Crystal; Symmetry; Method; Remark; Energy of mixing from LiHfRhPb and LiTiRhPb in the F-43m structure [meV/atom]
Li₄HfTi₃Rh₄Pb₄; P4̄3m; ωB97X; doubtful: it includes the strain energy of another functional's geometry; 3.735